Computed values

According to mBEEF, the (11-20) surface of CaCuAs (P-6m2) (8.1 Å film) has an E_vac − E_CBM of 3.5 eV.
According to r²SCAN, Co substituting for Pt in EuPt2 (Fd-3m) (1 in 16) has an average DOS within approximately ±0.4 eV of the Fermi level of 2.428 states/eV per atom, a spin polarisation in the vicinity of the Fermi level of 79.07 % and a highest spin moment of any atom of 6.905 μB.
At the LDA level, a neutral Cu-on-Pd antisite in PdCuGaO4 (Imma) (28-atom cell) shows a calculated energy of the lowest unoccupied state relative to the highest occupied state of 0.000 eV.
At the HSE06 level, the (100) Ni1 Pt2 surface (I4/mmm, No. 139) (6.8-Å-thick slab) shows a WF of 4.7 eV.
According to r²SCAN, the (101̄0) Ba2 In1 Pt4 Sn1 surface (P3̄m1, No. 164) (8.0-Å-thick slab) (remark: doubtful) has an average DOS within approximately ±0.2 eV of the Fermi level of 0.358 states/eV per atom.
According to r²SCAN, Ca4 Ge4 In1 Sn1 (P4/m, No. 83) has a formation energy per atom of -0.6 eV atom⁻¹.
According to GGA-PBEsol, the (100) Br1 Cl3 Cs2 Sn1 surface (I4mm, No. 107) (13.7-Å-thick slab) has an E_vac − E_CBM of 2.6 eV.
At the GGA-PBEsol level, the (010) Pt2 Sc1 Si1 surface (Cmcm, No. 63) (9.8-Å-thick slab) shows a surface energy γ of 2.0 J m-2.